Simulation summary

According to r2SCAN + SOC, GaZn<sub>2</sub>AsO<sub>6</sub> (space group No. 15) has a valence spin splitting of 0.00 meV, a valence spin splitting coefficient α of 0.00 eV Å, a conduction spin splitting of 0.00 meV and a conduction spin splitting coefficient α of 0.00 eV Å. According to r2SCAN + SOC, C<sub>24</sub>H<sub>16</sub>Mo<sub>3</sub>N<sub>4</sub>O<sub>9</sub> (space group No. 5) has a valence spin splitting of 0.00 meV, a conduction spin splitting of 41 meV and a conduction spin splitting coefficient α of 0.19 eV Å. According to r2SCAN + SOC, Cu2ZnSiSe2S2 (space group C2) has a valence spin splitting of 0.00 meV, a valence spin splitting coefficient α of 0.08 eV Å, a conduction spin splitting of 0.00 meV and a conduction spin splitting coefficient α of 0.09 eV Å. At the r2SCAN + SOC level, PZT 50/50 (space group No. 8) shows a valence spin splitting of 14 meV, a valence spin splitting coefficient α of 0.44 eV Å, a conduction spin splitting of 9 meV and a conduction spin splitting coefficient α of 0.21 eV Å. At the r2SCAN + SOC level, sodium strontium orthoborate (space group No. 14) shows a valence spin splitting of 0.00 meV, a valence spin splitting coefficient α of 0.00 eV Å, a conduction spin splitting of 0.00 meV and a conduction spin splitting coefficient α of 0.00 eV Å. According to r2SCAN + SOC, ScLa<sub>2</sub>Cs<sub>3</sub>Se<sub>6</sub> (space group No. 12) has a valence spin splitting of 0.00 meV, a valence spin splitting coefficient α of 0.00 eV Å, a conduction spin splitting of 0.00 meV and a conduction spin splitting coefficient α of 0.00 eV Å. According to r2SCAN + SOC, CsRb3K4Br8 (space group R-3m) has a valence spin splitting of 0.00 meV, a valence spin splitting coefficient α of 0.00 eV Å, a conduction spin splitting of 0.00 meV and a conduction spin splitting coefficient α of 0.00 eV Å. At the r2SCAN + SOC level, Mo<sub>4</sub>ThK<sub>4</sub>O<sub>16</sub> (space group No. 88) shows a valence spin splitting of 0.00 meV, a valence spin splitting coefficient α of 0.00 eV Å, a conduction spin splitting of 0.00 meV and a conduction spin splitting coefficient α of 0.00 eV Å. At the r2SCAN + SOC level, C<sub>8</sub>F<sub>8</sub> (space group No. 88) shows a valence spin splitting of 0.00 meV, a valence spin splitting coefficient α of 0.00 eV Å, a conduction spin splitting of 0.00 meV and a conduction spin splitting coefficient α of 0.00 eV Å. According to r2SCAN + SOC, PtBa<sub>2</sub>O<sub>4</sub> (space group No. 142) has a valence spin splitting of 0.00 meV, a valence spin splitting coefficient α of 0.00 eV Å, a conduction spin splitting of 0.00 meV and a conduction spin splitting coefficient α of 0.00 eV Å. According to r2SCAN + SOC, CaAsO<sub>2</sub>I (space group No. 11) has a valence spin splitting of 0.00 meV, a valence spin splitting coefficient α of 0.00 eV Å, a conduction spin splitting of 0.00 meV and a conduction spin splitting coefficient α of 0.00 eV Å. According to r2SCAN + SOC, ordered Mg<sub>0.5</sub>Cd<sub>0.5</sub>S (space group No. 141) has a valence spin splitting of 0.00 meV, a valence spin splitting coefficient α of 0.00 eV Å, a conduction spin splitting of 0.00 meV and a conduction spin splitting coefficient α of 0.00 eV Å. According to r2SCAN + SOC, BaAl2Ti2O8 (space group P-3) has a valence spin splitting of 0.00 meV, a valence spin splitting coefficient α of 0.00 eV Å, a conduction spin splitting of 0.00 meV and a conduction spin splitting coefficient α of 0.00 eV Å. According to r2SCAN + SOC, GeAtBr (space group No. 156) has a valence spin splitting of 100 meV, a conduction spin splitting of 61 meV and a conduction spin splitting coefficient α of 1.2 eV Å. At the r2SCAN + SOC level, BaPbGeO4 (space group P212121) shows a valence spin splitting of 3 meV and a conduction spin splitting of 15 meV. According to r2SCAN + SOC, CsAg2Br2F (space group P21/m) has a valence spin splitting of 0.00 meV, a valence spin splitting coefficient α of 0.00 eV Å, a conduction spin splitting of 0.00 meV and a conduction spin splitting coefficient α of 0.00 eV Å. At the r2SCAN + SOC level, Rb2LiPCl6 (space group Fm-3m) shows a valence spin splitting of 0.00 meV, a valence spin splitting coefficient α of 0.00 eV Å, a conduction spin splitting of 0.00 meV and a conduction spin splitting coefficient α of 0.00 eV Å. According to r2SCAN + SOC, Ac<sub>2</sub>N<sub>2</sub>Se (space group No. 15) has a valence spin splitting of 0.00 meV, a valence spin splitting coefficient α of 0.00 eV Å, a conduction spin splitting of 0.00 meV and a conduction spin splitting coefficient α of 0.00 eV Å. At the r2SCAN + SOC level, Ca4BiNSe (space group Cmcm) shows a valence spin splitting of 0.00 meV, a valence spin splitting coefficient α of 0.00 eV Å, a conduction spin splitting of 0.00 meV and a conduction spin splitting coefficient α of 0.00 eV Å. At the r2SCAN + SOC level, TlAuSnS3 (space group P21/m) shows a valence spin splitting of 0.00 meV, a valence spin splitting coefficient α of 0.00 eV Å, a conduction spin splitting of 0.00 meV and a conduction spin splitting coefficient α of 0.00 eV Å. According to r2SCAN + SOC, SnB<sub>4</sub>S<sub>7</sub> (space group No. 31) has a valence spin splitting of 1 meV, a valence spin splitting coefficient α of 0.09 eV Å and a conduction spin splitting of 0.00 meV. At the r2SCAN + SOC level, Bi2ScS4Br (space group C2/m) shows a valence spin splitting of 0.00 meV, a valence spin splitting coefficient α of 0.00 eV Å, a conduction spin splitting of 0.00 meV and a conduction spin splitting coefficient α of 0.00 eV Å. According to r2SCAN + SOC, Ag<sub>2</sub>BaGeSe<sub>2</sub>S<sub>2</sub> (space group No. 5) has a valence spin splitting of 0.00 meV, a valence spin splitting coefficient α of 0.09 eV Å, a conduction spin splitting of 0.00 meV and a conduction spin splitting coefficient α of 0.09 eV Å. At the r2SCAN + SOC level, barium hexagallate (space group No. 186) shows a valence spin splitting of 0.00 meV and a conduction spin splitting of 0.00 meV.